Calculated properties

Compound  Symmetry  Case  Theory  Remark  Net magnetic moment [μB/atom]
cubic FeO  F4̄3m, No. 216  on the lattice of FeN  LDA  doubtful  0.1